r2SCAN ΔSCF on r2SCAN+rVV10 geometries predicts that a surface Hf atom (bonded to 6 O, and to N of the adsorbate; 1.8 Å below the adsorbate-free surface's top heavy atom; one of 2 alike) beside the adsorbed product of the step O-H* + Sb(NMe2)3 → O-Sb(NMe2)2* + HNMe2 on hydroxylated (1̄11) surface of monoclinic HfO₂ with 2.3 terminal and 2.3 bridging OH groups per nm² (coverage 0.76 per nm²) (remark: its lab check passed, but had no case like this; the product may have lower forms; less sure, as electrons probably drifted into a level that the hole pulls down; less sure for a transition metal in a compound) has a hafnium 4f7/2 core-electron binding energy shift (ΔCEBE) from the same level in the substrate of 0.06 eV and a final-state contribution to the Hf 4f7/2 core-level shift relative to the substrate peak of 0.07 eV.

r2SCAN ΔSCF on r2SCAN+rVV10 geometries gives a Hf atom (in C7H12HfNO; bonded to O, N and 5 C, and to 3 O of the surface) of the adsorbed product of the step O-Hf(C5H5)(NMe2)2* + H2O → O-Hf(C5H5)(NMe2)(OH)* + HNMe2 (earlier: HfCp(NMe2)3 binds at O-H and loses NMe2 as HNMe2) on hydroxyl-covered hexagonal La₂O₃(0001) bearing 10.0 OH groups per square nanometer (coverage 0.83 per nm²) (remark: not checked against measurements; one of several forms of this termination; the surface is metastable, as it has a lower form; the product may have lower forms; a little less sure, as it converged slowly; less sure for a transition metal in a compound) a core-level shift (CLS) of Hf 4f7/2 referenced to Hf with 3 N and 5 C bonded neighbors in the isolated HfCp(NMe2)3 molecule of -0.71 eV and a final-state (screening) part of the Hf 4f7/2 shift (relative to Hf bonded to 3 N and 5 C in gaseous HfCp(NMe2)3) of -0.76 eV.

r2SCAN ΔSCF on r2SCAN+rVV10 geometries gives a Hf atom (bonded to 4 N, and to 2 N of the surface) of intact adsorbed Hf(NEtMe)4 on bare AlN(10-10) (coverage 0.59 per nm²) (remark: not checked against measurements; partly dissociated, with a bond stretched by over 18%; at best metastable, as a reacted form is lower; less sure for a transition metal in a compound) a shift in Hf 4f7/2 binding energy from that of Hf with 4 N nearest neighbours in Hf(NEtMe)4 vapour of 1.53 eV, an initial-state effect on the Hf 4f7/2 BE shift, referenced to Hf with 4 N neighbours in gas-phase tetrakis(ethylmethylamido)hafnium of 2.75 eV and a screening contribution to the Hf 4f7/2 binding-energy shift relative to gas-phase tetrakis(ethylmethylamido)hafnium (Hf bonded to 4 N) of -1.22 eV.

HSE06 ΔSCF on r2SCAN+rVV10 geometries predicts that a Hf atom (bonded to 4 Cl, and to N and O of the surface) of intact adsorbed HfCl4 on α-cristobalite SiO₂(101) surface with 4.9 NH₂ groups per nm² (coverage 0.61 per nm²) (remark: not checked against measurements; one of several forms of this termination; the surface is metastable, as it has a lower form; less sure for a transition metal in a compound) has a shift in Hf 4f7/2 core ionisation energy relative to hafnium attached to 4 Cl in HfCl₄ gas of -2.41 eV.